Computed values

We ran BEEF-vdW on BiAlCl6 (space group R-3) and found that its energy of formation is -1.31 eV per atom.
When InGaSTe (space group Ima2) is calculated with PET-OMat-S (machine-learned potential), the energy of formation is -0.28 eV per atom.
When AgCu5 (space group P-62m) is calculated with DFT (r2SCAN), the energy of formation is 0.08 eV per atom.
We ran DFT-PBEsol on Ta4Mo2C3 (space group P3m1) and found that its energy of formation is -0.50 eV per atom.
When LaYSi2O7 (space group C2/m) (ordered C2 structure with 67% unlike-atom pairs) is calculated with SCAN (remark: doubtful: it includes the strain energy of another functional's geometry), the energy of formation is -3.56 eV per atom.
We ran hybrid DFT (HSE06) on Ti2PdNiSi4 (space group Pm) and found that its energy of formation is -0.56 eV per atom.
We ran RPA@r2SCAN on Ta7Co (space group Pm-3) and found that its energy of formation is 0.02 eV per atom.
When NaAuSe (space group Cmme) is calculated with DFT (r2SCAN), the energy of formation is -0.72 eV per atom.
When Sb3Se3O (space group P63/m) is calculated with SevenNet-0 (machine-learned potential), the energy of formation is -0.39 eV per atom.
When WSeS (space group Imm2) is calculated with PET-OMAD-S+D3(BJ) (machine-learned potential), the energy of formation is -0.80 eV per atom.
When LaAu3Al2 (space group P6/mmm) is calculated with PET-MAD-S 1.6 (machine-learned potential), the energy of formation is -0.63 eV per atom.
When CsAcSe2 (space group P63/mmc) is calculated with r2SCAN+rVV10, the energy of formation is -2.10 eV per atom.